## Au1 La2 Pt2 [P4/mbm]
DFT-r2SCAN results
Au 5d orbital occupancy per atom: 9.7
mean energy of the filled gold 5d states measured from the Fermi level: -4.29 eV

## Sc6In2CO [Fm-3m]
DFT-r2SCAN results
Sc 3d orbital occupancy per atom: 1.8
mean energy of the filled scandium 3d states measured from the Fermi level: -2.24 eV
In 5s orbital occupancy per atom: 1.2
mean energy of the filled indium 5s states measured from the Fermi level: -6.32 eV
In 5p orbital occupancy per atom: 2.9
mean energy of the filled indium 5p states measured from the Fermi level: -2.15 eV